Task: estimate the BEEF-vdW result for neutral Ar in an interstitial position ($\mathrm{Ar_{i}}$) in rhombohedral Sc$_{8}$CS$_{4}$ (R-3m) (26-atom cell).
Answer: density of states N(E) averaged over approximately E$_{F}$ ± 0.4 eV 0.573 states/eV per atom

Q: What does r2SCAN meta-GGA give for Cu incorporated on the Pd sublattice ($\mathrm{Cu_{Pd}}$) in monoclinic MgRh$_{2}$PdB (P2/m) (1 in 6)?
A: The unit-cell edge length a is 4.082 angstrom, the b lattice parameter is 4.083 angstrom, the lattice parameter c is 4.091 angstrom, the mean dopant–neighbour distance over the 2 closest atoms is 1.972 angstrom and the change in average atomic volume is -0.844 %.